Computed values

| crystal | case | theory | remark | result |
|---|---|---|---|---|
| Si3N4(0001) (β phase, NH2: 6.0 nm⁻², NH: 6.0 nm⁻²) | surface N atom (bonded to 2 H and Si, and to In of the adsorbate; donating 2 H bonds to N; 0.1 Å below the adsorbate-free surface's top heavy atom) beside intact adsorbed InCl3, coverage 0.67 per nm² | HSE06 ΔSCF on r²SCAN+rVV10 geometries | its lab check passed, but had no case like this | core-level N 1s binding energy (from the vacuum level of the adsorbate-free surface, calibrated to one measured line) 402.91 eV; core-level N 1s binding-energy shift (relative to the substrate's own line) 2.47 eV |
| α-cristobalite SiO2(101) slab with single (Q3) silanols at a coverage of 4.9 nm⁻² | N atom (in C4H13N2Si; bonded to 2 C and Si; accepting an H bond from O) of the adsorbed product of the step O-H* + SiH(NMe2)3 → O-SiH(NMe2)2* + HNMe2, coverage 0.61 per nm² | HSE06 ΔSCF on r²SCAN+rVV10 geometries | its lab check passed, but had no case like this; the product may have lower forms | core-level N 1s binding energy (from the vacuum level of the adsorbate-free surface, calibrated to one measured line) 404.55 eV |